Calculated properties

Q: What does r2SCAN+rVV10 give for Tc(SO4)2 (C2/c)?
A: The mean atomic volume is 13 Å³ per atom.